Calculated properties

formula & symmetry & functional & remark & net magnetic moment μ [Bohr magnetons per atom] \\
\hline
LiAgCaZrF$_{8}$ & C2, #5 & HSE06 & - & 0.00 \\
Li$_{6}$CaTe$_{4}$ & P4$_{2}$/nmc, #137 & optB86b-vdW & - & 0.00 \\
Ti$_{2}$TcAl & Pmma, #51 & r2SCAN & - & 0.00 \\
Al4GeSb2Te & I-42m & r²SCAN+rVV10 & - & 0.00 \\
SrNb$_{2}$O$_{4}$ & Pbcm, #57 & HSE06 & - & 0.00 \\
cubic boron arsenide & F$\bar{4}$3m, #216 & r²SCAN+rVV10 & - & 0.00 \\
V$_{18}$PtSi$_{18}$As$_{17}$ & P4mm, #99 & r2SCAN & - & 0.00 \\
ScPtP & P$\bar{6}$2m, #189 & r2SCAN & - & 0.00 \\
CuMgO2 & Cmme & HSE06 & - & 0.00 \\
NaRh$_{6}$In$_{5}$ & C2/m, #12 & r2SCAN & - & 0.00 \\
InAs$_{3}$O$_{9}$ & P2$_{1}$/c, #14 & r2SCAN & - & 0.00 \\
Zr$_{2}$Ge$_{3}$ & Pmmn, #59 & r2SCAN & - & 0.00 \\
Pd$_{6}$Sn$_{2}$Si & P$\bar{6}$2m, #189 & r2SCAN & - & 0.00 \\
Ca2BeSb2 & I-42d & r²SCAN+rVV10 & - & 0.00 \\
LaHfO$_{3}$F & Pc, #7 & r2SCAN & - & 0.00 \\
Ag$_{12}$Al$_{5}$B & Amm2, #38 & r2SCAN & - & 0.00 \\
HfTa$_{2}$Ge & P4$_{2}$/n, #86 & r²SCAN+rVV10 & - & 0.00 \\
Mg$_{8}$TiHg$_{7}$ & Pmm2, #25 & r2SCAN & - & 0.00 \\
Sm$_{2}$MgSiO$_{6}$ & P2$_{1}$/c, #14 & r2SCAN & 4f moments left out & 0.00 \\
rubidium trimolybdate & Pnma, #62 & r²SCAN+U+rVV10 & - & 0.00 \\
CsMg$_{4}$P$_{3}$ & P4/mmm, #123 & r2SCAN & - & 0.00 \\
W$_{2}$Ru$_{5}$GeB$_{2}$ & P4/mbm, #127 & r2SCAN & - & 0.00 \\
Mn2SiO5 & Pnnm & r2SCAN & - & 0.00 \\
Co$_{3}$Ir$_{4}$ & P6$_{3}$/m, #176 & r2SCAN & - & 0.94 \\
Ac2Pd2Pb & P4/mbm & r2SCAN & - & 0.00 \\
KNaGa2O4 & Pc & HSE06 & - & 0.00 \\
Ge$_{2}$As$_{2}$Te$_{5}$ & P$\bar{3}$m1, #164 & rev-vdW-DF2 & - & 0.00 \\
CaHf$_{2}$N$_{2}$ & R$\bar{3}$m, #166 & r2SCAN & - & 0.00 \\
TaNi$_{4}$Be & I4/mmm, #139 & r2SCAN & - & 0.00 \\
KAs3O6 & I-4 & HSE06 & - & 0.00 \\
GaAlTe$_{2}$ & Cmc2$_{1}$, #36 & r²SCAN+rVV10 & - & 0.00 \\
Sc$_{2}$HfC$_{2}$Br & P6$_{3}$/mmc, #194 & r2SCAN & - & 0.00 \\